| compound | case | functional | remark | interaction energy (0.8 Å apart) [eV] | interaction energy (0.9 Å apart) [eV] | interaction energy (1 Å apart) [eV] | interaction energy (1.1 Å apart) [eV] | interaction energy (1.2 Å apart) [eV] | interaction energy (1.3 Å apart) [eV] |
|---|---|---|---|---|---|---|---|---|---|
| isolated neutral Pd–Cs atom pair | lowest electronic state found, relative to the separated-atom limit | scalar-relativistic r²SCAN | not checked against measurements | 697.8 | 443.3 | 278.4 | 174.6 | 109.8 | 69.29 |